α-cristobalite SiO2(101) with 4.9 single silanols per nm², band of the antisymmetric C-H stretch of CH3 bonded to N (the higher in wavenumber of 2 such; 6 modes per cell) at the reacting site after the step B-O-H* + Hf(NMe2)4 → B-O-Hf(NMe2)3* + HNMe2 (earlier: BCl3 binds at O-H and loses Cl as HCl, then H2O replaces the grafted group's Cl with OH, releasing HCl (twice)), 1.6 nm² cell; rev-vdW-DF2 (remark: such values missed their lab check in r2SCAN+rVV10; the product may have lower forms); intensity-weighted mean harmonic frequency 2974 cm^-1